Computed values

When LaCoSb₂ (lanthanum cobalt antimonide) [P4/nmm] is calculated with mBEEF (remark: doubtful: it includes the strain energy of another functional's geometry), the formation energy is -0.77 eV/atom.
When TaTiSi₂ (tantalum titanium silicide) [R3̄m] is calculated with PBEsol, the formation energy is -0.31 eV/atom.
When La₄TiZrO₁₀ (lanthanum titanium zirconium oxide) [Amm2] is calculated with MACE-MPA-0 (machine-learned potential), the formation energy is -3.50 eV/atom.
We ran LDA on AgAlS₂ (silver aluminum sulfide) [Amm2] (remark: doubtful: it includes the strain energy of another functional's geometry) and found that its formation energy is -0.67 eV/atom.
We ran rev-vdW-DF2 on S1 Se3 Sn1 Zr1 [P2₁/m] and found that its formation energy is -0.88 eV/atom.
We ran SevenNet-l3i5 (machine-learned potential) on Cd2 Hg2 S1 Te3 [R3m] and found that its formation energy is -0.30 eV/atom.
When Ba4 Cd1 Sn8 Tl1 Zn6 [I4̄2m] is calculated with PBEsol, the formation energy is -0.43 eV/atom.
We ran r²SCAN on Br5 Cl1 Cs2 Zr1 [I4mm] and found that its formation energy is -2.09 eV/atom.
We ran LDA on As1 C2 Mn4 Si1 [P6̄m2] (remark: not the ground state; doubtful) and found that its formation energy is -0.14 eV/atom.
When Sc₆LuGaO (scandium lutetium gallium oxide) [F4̄3m] is calculated with rMS-RPBEl, the formation energy is -0.67 eV/atom.
We ran r²SCAN on GeCO4 [I-4] and found that its formation energy is -1.40 eV/atom.
We ran LDA on MgCd2HgTe4 [P3m1] (P3m1 order with 30% unlike pairs) and found that its formation energy is -0.38 eV/atom.
We ran PET-OMat-S (machine-learned potential) on TaNb₃Pt₂Si₄ (tantalum niobium platinum silicide) [Cm] and found that its formation energy is -0.69 eV/atom.
We ran r²SCAN on Co₂Ni₂PtAl₅ intermetallic [P2/m] and found that its formation energy is -0.69 eV/atom.
When Al2Ga2S5Se [C2] is calculated with r²SCAN, the formation energy is -0.88 eV/atom.
When Mg3 S3 Sn2 Te2 [R3m] is calculated with BEEF-vdW (remark: doubtful: it includes the strain energy of another functional's geometry), the formation energy is -0.81 eV/atom.
When PdAuSb₄ (palladium gold antimonide) [P4/mmm] is calculated with MS-B86bl, the formation energy is -0.18 eV/atom.
When CsRbPdSi₂ (cesium rubidium palladium silicide) [P3m1] is calculated with LDA, the formation energy is 0.03 eV/atom.
When Ag2ScGaS4 [I-42m] is calculated with MACE-MPA-0 (machine-learned potential), the formation energy is -0.80 eV/atom.
When NbVCl₆ (niobium vanadium chloride) [Fm3̄m] is calculated with MS0, the formation energy is -1.28 eV/atom.
We ran PBEsol on Zn₃Al₂Se₆ (zinc aluminum selenide) [R3] and found that its formation energy is -0.73 eV/atom.
We ran r²SCAN+rVV10 on SrCo₃O₄ (strontium cobalt oxide) [Cmmm] (remark: doubtful) and found that its formation energy is -1.49 eV/atom.
We ran SevenNet-l3i5 (machine-learned potential) on MgLaNi₂P₂ (magnesium lanthanum nickel phosphide) [P3̄m1] and found that its formation energy is -0.91 eV/atom.
When Pd4ZnO8 [R-3m] is calculated with LDA (remark: doubtful: it includes the strain energy of another functional's geometry), the formation energy is -0.76 eV/atom.
We ran LDA on RhCo3Ni2Ga6 [I4/mmm] (remark: doubtful: it includes the strain energy of another functional's geometry) and found that its formation energy is -0.42 eV/atom.
We ran LDA on PtZn₂Sn intermetallic [P6₃/mmc] (remark: doubtful: it includes the strain energy of another functional's geometry) and found that its formation energy is -0.20 eV/atom.
We ran r²SCAN on Cs2CuAuI6 [I4/mmm] and found that its formation energy is -0.99 eV/atom.
We ran PET-OMAD-S (machine-learned potential) on Y₃Pd₂Cd₄ intermetallic [C2/m] and found that its formation energy is -0.54 eV/atom.
When MgY₂Zn₂Cd₂ intermetallic [P1̄] (P1̄ chemical order, 43% hetero-pairs) is calculated with WC (remark: doubtful: it includes the strain energy of another functional's geometry), the formation energy is -0.28 eV/atom.
We ran MS-PBEl on Cd3 Se2 Sn2 Te3 [C2/m] (remark: doubtful: it includes the strain energy of another functional's geometry) and found that its formation energy is -0.30 eV/atom.
When Mg1 Pb4 S1 Se4 [I4/m] is calculated with PET-MAD-S 1.6 (machine-learned potential), the formation energy is -0.82 eV/atom.
We ran SOGGA on SrHgF₄ (strontium mercury fluoride) [Cmcm] (remark: doubtful: it includes the strain energy of another functional's geometry) and found that its formation energy is -2.52 eV/atom.